DFT results

Formula, Symmetry, Functional, Result
La4Zn, I4/mmm, r²SCAN, calculated band gap 0.00 eV
Sc₂SeS₂, Immm, GGA-PBEsol, "mean frequency-normalised phonon broadening at 300 K from Boltzmann transport with the PBEsol functional 1.8 %; phonon thermal conductivity κph in the direction of poorest heat conduction at 300 K calculated with PBEsol 6.32 W/(m·K); κL,max/κL,min (PBEsol, 300 K) 1.8; lattice thermal conductivity along the most conductive direction at 300 K from the Boltzmann transport equation with PBEsol 11.37 W/(m·K); mean free path at which the normalised cumulative κph reaches 0.5 at 300 K in PBEsol BTE calculations 29.7 nm; directionally averaged isotopically pure lattice thermal conductivity κ_lat at 300 K from the Boltzmann transport equation with the PBEsol functional 9.15 W/(m·K)"
LiRaF3, P63/mmc, r²SCAN+rVV10, highest Γ-point phonon frequency without LO–TO splitting 514 cm^-1; wavenumber of the most intense infrared absorption band 393 cm^-1; relative contribution of the strongest band to the total infrared intensity 36 %; integrated molar absorption coefficient of the strongest IR line 495 km/mol per formula unit; total IR intensity per unit volume 20.64 km/mol per Å³
Zr7Nb, P-6m2, r²SCAN, ρ 6.66 g/cc; energy above the lowest-energy combination of other phases 91 meV/atom; cohesive energy (E_coh) 5.69 eV/atom; DOS at the Fermi level 1.27 per eV per atom
LiScSe₂ (lithium scandium selenide), P3m1, "PBEsol's harmonic phonons, and in part a learned potential's expansion of a structure that it relaxed and DFT didn't", band-gap ZPR -94 meV; band gap shift ΔEg at 300 K with respect to the static-lattice value -45 meV; slope of Eg(T) at T ≈ 300 K 0.068 meV/K
Ba-Cd compound BaCd₂, Imma, GGA-PBEsol, electron-phonon-coupling-weighted log-average phonon energy 6.3 meV; product λ⟨ω²⟩ of EPC constant and mean square phonon frequency 21 meV²
HfAg, P4/nmm, r²SCAN, r2SCAN resistivity of a square wire of width 8 nm at 300 K 29.3 μΩ cm
Pb₂NbMoSe₄ (lead niobium molybdenum selenide), Pmm2, rev-vdW-DF2, magnetic moment 0.00 μB per atom